First-principles data

Within HSE06 on r²SCAN geometries, F-43m 3C-SiC with Se impurities filling 3.12% of the Si sites (N_Se = 1.5×10²¹ cm⁻³) (periodic array of neutral dopants, at the undoped r2SCAN lattice, site symmetry -43m, no spin-orbit coupling) (remark: not checked against measurements) is found to have a calculated Eg (undoped host) of 2.223 eV. oxygen-doped 2H-MoS2 (P63/mmc) at a doping level of 7.7×10²⁰ atoms/cm³ (2.08% S-site substitution) (bulk layered crystal, periodic array of neutral dopants, at the undoped r2SCAN+rVV10 lattice, no spin-orbit coupling) was studied in r²SCAN on r²SCAN+rVV10 geometries (remark: not checked against measurements), where its calculated Eg (undoped host) equals 1.030 eV.